compound  space group  system  functional  remark  result  experiment
SnSb2Te4  No. 166  atomically thin sheet, layer count 2  LDA  -  electron affinity 4.53 eV  -
Ta2WCN2  Amm2  (010) surface, 17.5 Å film  PBEsol  -  work function 4.27 eV  -
ordered W0.5Mo0.5O3  No. 38  atomically thin sheet, layer count 3  rev-vdW-DF2  doubtful  work function 8.91 eV  -
NbPO5  P4/nmm  neutral Nb vacancy, 28-atom cell, from the pure elements  MACE-MPA-0 (machine-learned potential)  -  formation energy 16.90 eV  -
Cd2HgSeTe2  No. 156  (11-20) surface, 4.5 Å thin film  r²SCAN  -  mean distance to the nearest neighbour 2.683 Å; distance between the film's outermost nuclei 2.946 Å; shortest distance between two atoms 2.592 Å  -
ordered Mg0.8Zn0.2O  No. 87  -  rigid-ion Morse (force field)  -  lowest optical phonon at the zone centre (negative if imaginary) 199.5 cm⁻¹  -
ordered Mg0.4Cd0.4Hg0.2Te  No. 160  -  PBEsol  -  lattice constant a 4.589 Å; lattice constant c 55.88 Å  -
ordered Ge0.25Si0.75O2  No. 12  N substituting for O (N_O) (site 2 of 3), dopant: N, 12.5%  HSE06@PBE  doubtful  calculated widest gap near the Fermi level 2.626 eV  -
8H-ZnS  -  neutral Zn vacancy (V_Zn) (site 3 of 4), 48-atom supercell  PBE  doubtful: the moment doesn't fit the electron count, so bands are partly filled on this k-mesh  net spin moment of the cell 0.860 μB; largest spin moment on one atom 0.167 μB  -
TaNbCN  No. 156  (11-20) surface, 6.0 Å thin film  PBE  -  surface energy 2.70 J/m²  -
fluorite-type CoSi2  No. 225  (311) surface, 9.6 Å thin film  MACE-MPA-0 (machine-learned potential)  -  surface energy 1.93 J/m²  -
ordered HfS0.5SeTe0.5  No. 156  Br substituting for S (Br_S), biaxially strained by +1.2% in the ordered crystal's own (0001) plane, 1 out of 4  optB86b-vdW  -  density of states within about 0.4 eV of the Fermi level 0.263 states/eV per atom  -
permingeatite (Cu3SbSe4)  -  Si substituting for Sb (Si_Sb), 1 in every 4 substituted  PBEsol  -  substitution energy -0.94 eV  -
InGa3Al2N6  Pm  neutral Cu interstitial, 24-atom cell  r²SCAN  -  largest shift of a host atom 0.158 Å  -
MnBiSbTe4  No. 160  atomically thin sheet, 1-layer  PBE+D3(BJ)  -  electron affinity 4.05 eV  -
Nb3HfO8  No. 71  N substituting for O (N_O) (site 3 of 5), 1 in every 16 substituted  r²SCAN  -  density of states within about 0.4 eV of the Fermi level 0.191 states/eV per atom  -
Pt3CuAl4  R3  Cd substituting for Al (next to 2 Cu and 5 Pt), 25% Cd  revPBE  doubtful: the average over energy may be far from the value at the Fermi level itself, and can even change the other way  density of states within about 0.4 eV of the Fermi level 0.239 states/eV per atom  -
SrHfO3  No. 62  neutral H at an interstitial site (H_i), vs. pure elements, 40 atoms/cell  PBE  doubtful: it includes the strain energy of another functional's geometry  formation energy 3.10 eV  -
wurtzite MgTe  No. 186  (10-10) surface, 4.0 Å thin film  PBEsol  -  surface energy 0.30 J/m²  -
WMo  Pmmm  (001) surface, 6.7 Å film  PBE  doubtful: it includes the strain energy of another functional's geometry  surface energy 3.12 J/m²  -
ScZrTiTaO8  No. 82  -  PBE  -  volume 10.9 Å³ per atom  -
BaSrBi5Sb  P4/mmm  -  MACE-MPA-0 (machine-learned potential)  -  elastic constant C44 14.06 GPa; highest zone-centre vibration of the computed cell 111.9 cm⁻¹; Poisson's ratio (Hill average) 0.366; longitudinal speed of sound in a polycrystal 2.611 km/s; transverse speed of sound in a polycrystal 1.198 km/s; elastic Debye temperature 125.1 K  -
Si4Ge3C  No. 215  -  PBEsol  -  bulk modulus 100 GPa  -
ZrO2  P42/nmc  (100) surface, 3.6 Å film  LAK  -  calculated smallest direct gap 4.234 eV  ZrO2 (tetragonal, P42/nmc): smallest direct gap 5.87 eV (film, nanostructure, 5 nm layers in Al2O3 nanolaminate, Al2O3 absorption subtracted, optical transmission and reflection)